| compound | system | method | remark | result |
|---|---|---|---|---|
| ZnO (wurtzite), Be content 8.33% of cation sites | (0001) thin film under +2% biaxial strain, one quasirandom Zn44Be4O48 supercell | r²SCAN+rVV10 | - | mean in-plane Born effective charge of Zn (plane normal to c) 2.09 e; mean Born dynamical charge of Zn along [0001] or [001] (c axis) 2.12 e; mean in-plane Born effective charge of Be (plane normal to c) 1.99 e; mean Born dynamical charge of Be along [0001] or [001] (c axis) 1.97 e; mean in-plane Born effective charge of O (plane normal to c) -2.08 e; mean Born dynamical charge of O along [0001] or [001] (c axis) -2.11 e |
| anatase (O2Ti) | Fe(Ti) center, charge 0, spin 2, about D2d symmetry, nucleus: O with 3 Ti at 1.93 to 1.98 Å, 3.85 Å from the atom with the most spin, mean of 8 alike | HSE06 | - | a_iso(¹⁷O) -0.10 MHz; anisotropic part b of the ¹⁷O hyperfine interaction (A∥ = a_iso + 2b) -0.22 MHz; e²qQ/h for ¹⁷O -1.30 MHz; η 0.56; integrated spin magnetization in the atom's Voronoi volume 0.001 electrons; site-projected net spin of p character (PAW sphere) 0.001 electrons |
| gas-phase reaction PMe2(OEt) → PMe2 + OEt | - | CCSD(T)//PBE0-D3(BJ) | not checked against measurements | enthalpy of bond dissociation at 298 K 356.5 kJ/mol |
| α-cristobalite SiO2(101) with 4.9 single silanols per nm² | etch step (*O)HfF3 + HCl(g) → *OH + HfClF3(g) (HCl breaking the last Hf-O back bond; once the site has reacted with 2 HF; Hf in place of the reacting Si atom; the site also has a dative bond to *OH), 1.63 nm² cell | HSE06-D3(BJ)//r²SCAN+rVV10 | not checked against measurements; the reference surface relaxed to a lower form | pre-reaction adsorption energy (negative = favorable) -0.26 eV; overall reaction energy (isolated reactants to isolated products) 1.09 eV; energy of reaction for the most favourable site examined, with reactants and products at infinite separation 1.00 eV |
| ZrO2 + 6.25 at.% Mg (cation basis), orthorhombic Pbca, antipolar, with 3.12% of O sites empty to balance the dopant charge | stress-free, Zr30Mg2O62 SQS supercell, one configuration | LDA | not checked against measurements | smallest pseudocubic lattice constant 4.992 angstrom; intermediate pseudocubic lattice constant 5.057 angstrom; longest edge of the pseudocubic cell 5.165 angstrom |
| reaction CHNH2* → NH2* + CH* on Si/Ti-terminated C54-TiSi2(131) (axes a < b < c) | - | RPBE//rev-vdW-DF2 | - | activation barrier relative to the adsorbed reactant 0.72 eV |
| CH3C(O)NCH2 adsorbed on Ru(0001) | - | r²SCAN+rVV10//rev-vdW-DF2 | the same calculation in rev-vdW-DF2 missed its lab check on binding energies | Gibbs adsorption energy within the harmonic approximation at 200 °C and 10 Pa -1.78 eV; Gibbs adsorption energy within the harmonic approximation at 300 °C and 10 Pa -1.48 eV; Gibbs adsorption energy within the harmonic approximation at 400 °C and 10 Pa -1.18 eV |
| isolated Cu adatom on 1 ML pseudomorphic Co/Cu(100) | - | transition-state theory on RPBE with PBEsol's prefactor | not checked against measurements; the added element's arrangement is assumed | Γ_hop per path in the easiest direction at 25 °C 14000 s⁻¹; Γ_hop per path in the easiest direction at 100 °C 680000 s⁻¹; Γ_hop per path in the easiest direction at 250 °C 5.7e+07 s⁻¹; Γ_hop per path in the easiest direction at 400 °C 6.6e+08 s⁻¹ |
| gas-phase dissociative ionization e⁻ + InMe2(PH3) → InMe2⁺ + PH3 + 2 e⁻ | - | CCSD(T)//ωB97X-D3(BJ) | not checked against measurements | 0 K thermochemical limit for the reaction 6.08 eV |
| aqueous cleavage of the Si-H bond of Si(SiH3)(CH3)(OH)-H (a cluster model of silicon with carbon) by HF2⁻ | 3 additional explicit water molecules, 1 M etchant, associative mechanism | DLPNO-CCSD(T)/CBS//B3LYP-D4 plus ωB97M-V/SMD solvation | this method missed its lab check; the change with temperature is unreliable | log10 of the Eyring rate constant per bond (s⁻¹) at 80 °C and 1 M etchant 1.7 |
| uncovered Mo(110) vs. NH2/NH-terminated amorphous Si3N4 (4.3 and 4.3 per nm² respectively) | initial uptake of bis(ethylbenzene)molybdenum after the inhibitor bis(dimethylamino)dimethylsilane (100 Pa; a full layer wherever it stays), at 10 Pa precursor | transition-state theory on r²SCAN+rVV10 (no better than guessing on published processes) | this method missed its lab check on sticking probabilities; first steps on ideal surfaces, not a film's selectivity; one patch of a glass that a learned potential made; the slab has a lower form; this approach missed its lab check on selectivity; uptake on Mo(110) may be too high; uptake on Si3N4 is rough | log10 of the ratio of the uptake rate on Mo(110) to that on Si3N4 at 150 °C 8.0; log10 of the ratio of the uptake rate on Mo(110) to that on Si3N4 at 250 °C 6.7; log10 of the ratio of the uptake rate on Mo(110) to that on Si3N4 at 350 °C 5.7 |
| polar orthorhombic (Pca21) HfO2 with In on 3.12% of the cation sites and Nb on 3.12% of the cation sites | stress-free, one quasi-random Hf30InNbO64 cell, single domain, axis 1 the long one and 3 along the polarization as counted from fluorite | HSE06 | not checked against measurements | piezoelectric modulus e33 -1.34 C m⁻²; piezoelectric modulus e31 -2.13 C m⁻²; piezoelectric modulus e32 -1.47 C m⁻²; piezoelectric modulus e15 -0.35 C m⁻²; piezoelectric modulus e24 0.55 C m⁻² |